Computed values

With DD-r²SCAN, we obtain for Ir_Ti in antiferrodistortive SrTiO3 (N↑ − N↓ equivalent to 3 μB at q = +2 and 2 μB at q = +1) (remark: depends on the cell's size; may include a distortion of the host itself) a mass-weighted displacement ΔQ between the charge states (+2/+1) of 1.61 amu^½ Å and a largest displacement of an atom between the charge states (+2/+1) of 0.08 Å.
Calculations on the recoil ejection of OH from the surface of GaAs (110) bearing one OH on every topmost Ga atom and one H on every topmost As atom (outward momentum normal to the surface imparted to the entire OH moiety, attached via 1 O–Ga bond with its O lying 0.49 Å beneath the topmost atom, 1.35 nm² simulation cell, 0 K) with r²SCAN molecular dynamics (remark: not checked against measurements) yield an outward kinetic energy left to the OH once it has escaped (estimated after a recoil of 4.743 eV) of 0.12 eV and an outward kinetic energy left to the OH once it has escaped (estimated after a recoil of 6.211 eV) of 1.75 eV.